Computed values

Q: What does DFT (r2SCAN) give for W$_2$Mo$_2$P$_5$As$_3$ (Cm) (3 GPa)?
A: The DOS within ~0.4 eV of E$_F$ is 0.188 states/eV per atom.

Task: estimate the DFT-PBEsol result for UPt$_4$B (uranium platinum boride) (P6/mmm) (+1% biaxial strain parallel to (11-20)).
Answer: magnetic moment 0.35 Bohr magnetons per atom

Q: What does DFT-PBEsol give for Pt$_2$Ni$_3$Ge$_4$ (platinum nickel germanide) (P3m1)?
A: The enthalpy of formation is -0.37 eV per atom.

Q: What does hybrid DFT (HSE06) give for the Sc-Rh-Co-Hg compound Sc$_4$RhCo$_2$Hg (R-3m) (-1.2% biaxial strain parallel to (0001))?
A: The magnetic moment is 0.33 Bohr magnetons per atom.